{"compound": "Hf(TeO₃)₂", "space_group": "P2₁/c", "system": "temperature: 300", "method": "Boltzmann equation in r2SCAN+rVV10", "mean phonon thermal conductivity κph at 300 K calculated using r2SCAN with van der Waals corrections [W m-1 K-1]": 1.5, "minimum over directions of the lattice thermal conductivity κl at 300 K from r2SCAN Boltzmann transport [W m-1 K-1]": 1.13, "max/min LTC anisotropy at 300 K (DFT-r2SCAN + BTE)": 1.57, "⟨Γ/ω⟩ (phonon BTE, r2SCAN, 300 K) [%]": 3.60, "fractional contribution of intermode tunnelling to κph at T = 300 K from the phonon Boltzmann equation in r2SCAN [%]": 19.00}